Computed values

InTi3N2 (P63/mmc)
functional: r²SCAN
E_surf for the lowest-energy termination of the most easily formed face: 1.58 J m-2
work function of the most stable termination of the lowest-energy surface: 3.55 eV

CdFe2O4 spinel ferrite
functional: r2SCAN+U
modulus of rigidity (G): 51 GPa
modulus of elasticity: 139 GPa

ThRh2In (P63/mmc)
functional: r²SCAN
mean atomic volume: 20 A^3/atom

BaCu2Ge(0 0 1) slab (Pmmn)
functional: RPBE
RPBE adsorption energy of H: -0.48 eV
RPBE adsorption energy of S: -2.26 eV
ΔE_H* − ΔE_S* (RPBE): 1.78 eV

Ru63Cu (Fmm2)
functional: PBEsol
formation energy: 0.0 eV/atom

K2Cu5Te5 (Cmcm)
functional: r2SCAN+rVV10
ρ_calc: 5.70 g/cm^3
energy relative to competing phases: -2 meV per atom
cohesive energy Ec: 3.34 eV/atom
total DOS at the Fermi energy: 0.19 per eV per atom

TiVIr2(2 0 1) slab (Cmcm)
functional: r²SCAN
work function Φ: 3.9 eV

ZrIrSi(1 0 1) slab (Pnma), slab: large
functional: RPBE
RPBE adsorption energy of H: -0.761 eV